Simulation summary

[DD-r2SCAN] monoclinic Ga2O3, Si_Ga-Fe_Ga complex, global-minimum configuration found for each charge state (remark: the pair may not be bound; the supercell may bias an open shell's anisotropy; not checked against measurements): slope of defect formation energy vs. (001) biaxial tensile strain, charge state +2, Fermi level at VBM = 100 meV/%, formation energy change per unit tensile strain under [100] uniaxial stress, q = +2, EF at the valence band maximum = 38 meV/%
[r²SCAN] cubic Y2O3 (space group Ia-3), F on O's site next to Si on Y's site, in its lowest form at each charge (remark: the supercell may bias an open shell's anisotropy; not checked against measurements): minimum dE_f/dε over defect orientations for biaxial tensile strain in the (001) plane, q = -1, EF at the VBM = -88 meV/%, (dE_f/dε_∥)_max over orientations, (001) biaxial strain, tension positive, q = -1, EF = E_VBM = -6 meV/%, strain derivative of the defect formation energy for uniaxial stress along [110] (tensile strain positive), charge state -1, EF at the VBM, minimum over defect orientations = -71 meV/%, max ∂E_form/∂ε for [110] uniaxial stress, tension positive, maximum taken over orientations, charge state q = -1, εF = VBM = 50 meV/%
[DD-r2SCAN] baddeleyite-type HfO2, Ca_Hf-C_O complex, global-minimum configuration found for each charge state (remark: the pair may not be bound; the supercell may bias an open shell's anisotropy; not checked against measurements): slope of defect formation energy vs. (001) biaxial tensile strain, charge state -3, Fermi level at VBM = -360 meV/%, formation energy change per unit tensile strain under [100] uniaxial stress, q = -3, EF at the valence band maximum = -214 meV/%
[HSE06] hafnium zirconium oxide (HfZrO4) (space group Pc), W_Hf-Sr_Hf complex, ordered alloy, ground-state structure in each charge state (remark: the supercell may bias an open shell's anisotropy; not checked against measurements): slope of defect formation energy vs. (001) biaxial tensile strain, charge state -1, Fermi level at VBM = -154 meV/%, formation energy change per unit tensile strain under [100] uniaxial stress, q = -1, EF at the valence band maximum = -20 meV/%